Simulation summary

## B4 ZnO, Cu–Na defect pair (Cu(Zn)–Na(Zn)), charge -1, spin 1/2, about Cs symmetry, nucleus: Cu with 4 O at 1.86 to 2.00 Å, part of the defect and with the most spin
DFT-HSE06 results
remark: transition-metal guests' couplings missed their lab check; much of the isotropic part may be the PAW potential's error; the orbital term is left out, and may be large
⁶³Cu isotropic hyperfine constant: -194 MHz

## beta-SiC, Cu on the Si site (Cu(Si)), 3C polytype, charge 0, spin 3/2, about Td symmetry, nucleus: Cu with 4 C at 2.01 Å, part of the defect and with the most spin
DD-PBE0 on HSE06 geometries results
remark: transition-metal guests' couplings missed their lab check; much of the isotropic part may be the PAW potential's error; the orbital term is left out, and may be large
⁶³Cu isotropic hyperfine constant: -135 MHz

## hexagonal La2O3 (P-3m1), Cu on La's site, charge +1, spin 1/2, about C1 symmetry, nucleus: Cu with 4 O at 1.84 to 1.88 Å and 2 La at 3.21 Å, part of the defect, 3.65 Å from the atom with the most spin
DFT-HSE06 results
remark: transition-metal guests' couplings missed their lab check; a lower, rearranged state exists
⁶³Cu isotropic hyperfine constant: -1.06 MHz
axial hyperfine parameter b of copper-63 (A∥ = a_iso + 2b): 0.97 MHz

## sapphire (Al2O3), N–Cu defect pair (N(O)–Cu(i)), charge +1, spin 1/2, about C1 symmetry, nucleus: Cu with 1 N at 1.90 Å, 5 O at 1.96 to 2.05 Å and 2 Al at 2.22 to 2.25 Å, part of the defect and with the most spin
DFT-HSE06 results
remark: transition-metal guests' couplings missed their lab check; much of the isotropic part may be the PAW potential's error; the orbital term is left out, and may be large
⁶³Cu isotropic hyperfine constant: -63.5 MHz

## zircon-type HfSiO4, Cu on the Hf site (Cu(Hf)), charge 0, spin 3/2, about Cs symmetry, nucleus: Cu with 6 O at 1.98 to 2.18 Å, part of the defect and with the most spin
PBEsol on HSE06 geometries results
remark: transition-metal guests' couplings missed their lab check; a lower, rearranged state exists; the ground state is unsure; much of the isotropic part may be the PAW potential's error; the orbital term is left out, and may be large
⁶³Cu isotropic hyperfine constant: -111 MHz

## monoclinic HfO2, In–Cu defect pair (In(Hf)–Cu(i)), charge -1, spin 1/2, about C1 symmetry, nucleus: Cu with 3 O at 1.96 to 2.27 Å, 1 In at 2.58 Å and 3 Hf at 2.58 to 2.76 Å, part of the defect and with the most spin
PBEsol on HSE06 geometries results
remark: transition-metal guests' couplings missed their lab check; this charge is never the stable one
⁶³Cu isotropic hyperfine constant: 1965 MHz
axial hyperfine parameter b of copper-63 (A∥ = a_iso + 2b): 37.1 MHz